| Formula | Space group | Functional | Mean distance from Pb to its 4 nearest neighbours [Å] |
|---|---|---|---|
| monoclinic As3Cd2PPb2 | C2 | r2SCAN | 2.699 |